Calculated properties

Crystal	Space group	Theory	Lightness in the CIE L*a*b* color space	a* value	Color parameter b*	Colour coordinate C* (CIELAB)
Rh₄Sb	I4/m	DFT-r2SCAN	87	2	6	6